DFT results

ordered NbAs₀.₁₂₅P₀.₈₇₅ (Cmm2) (at a pressure of 6 GPa) was studied in r2SCAN+rVV10, where its volume equals 15.6 Å³/atom.